Calculated properties

ordered Sn0.125Ge0.125Si0.75 (P222_1, no. 17), 2 + 2 superlattice
functional: HSE
calculated band gap: 0.99 eV

Co2NiCuAl2In2 (Pmm2), 1 + 1 superlattice
functional: HSE
calculated band gap: 0.00 eV

Ga4TeSeS2 (P3m1, no. 156), 3 + 3 superlattice
functional: HSE06+D3
calculated band gap: 0.99 eV

TiHfZr2Si4 (P2_1, no. 4), 2 + 2 superlattice
functional: GGA-PBEsol
calculated band gap: 0.00 eV